Simulation summary

formula, case, theory, remark, result
low-density a-InGaZnO₄ model with ρ = 4.75 g·cm⁻³, "O atom (neighbours Ga at 1.92 Å (which has 5 O), In at 2.08 Å (4 O), In at 2.10 Å (4 O); 2.61 Å from the defect) at interstitial H (charge -1; as H on metal; nearest metals Zn at 1.6 Å, In at 2.1 Å, Zn at 2.1 Å, Ga at 3.0 Å and In at 3.2 Å)", HSE06 ΔSCF on r²SCAN geometries, "not checked against measurements; a learned potential made the glass; usually not the lowest form at this charge; without the cell's charged background, about 0.2 eV higher per unit of positive charge", core-level O 1s binding-energy shift (relative to its element's mean in the defect-free film) -0.33 eV
OH-terminated α-cristobalite SiO₂(101) bearing 4.9 single Si–OH groups per square nanometer, "O atom (in C2H5Cl2HfO2; bonded to H, C and Hf) of the adsorbed product of the step O-HfCl3* + glycol → O-HfCl2(OCH2CH2OH)* + HCl (earlier: HfCl4 binds at O-H and loses Cl as HCl), coverage 0.61 per nm²", HSE06 ΔSCF on r²SCAN+rVV10 geometries, not checked against measurements; the product may have lower forms, "core-level O 1s binding-energy shift (relative to O bonded to H and C in gaseous glycol, the mean over its unlike such atoms) 1.38 eV"
non-crystalline In–Ga–Zn oxide with [In]:[Ga]:[Zn] = 4:2:3, "O atom (neighbours Zn at 2.00 Å (which has 5 O), In at 2.11 Å (5 O), In at 2.12 Å (5 O), Ga at 2.15 Å (4 O); 2.66 Å from the defect) at an O vacancy holding one H (charge +1; as H on metal; the missing O was bonded to 2 In and 1 Ga; nearest metals Ga at 1.7 Å, In at 2.2 Å, In at 2.3 Å, Zn at 2.7 Å and Zn at 3.5 Å)", HSE06 ΔSCF on r²SCAN geometries, "not checked against measurements; a learned potential made the glass; without the cell's charged background, about 0.2 eV higher per unit of positive charge", core-level O 1s binding-energy shift (relative to its element's mean in the defect-free film) 0.20 eV
non-crystalline In–Ga–Zn oxide with [In]:[Ga]:[Zn] = 1:1:2, "O atom (neighbours Ga at 1.82 Å (which has 4 O), Zn at 1.93 Å (4 O), In at 2.04 Å (5 O)), defect-free, quenched sample 5", HSE06 ΔSCF on r²SCAN geometries, not checked against measurements; a learned potential made the glass, core-level O 1s binding-energy shift (relative to its element's mean in the defect-free film) -0.46 eV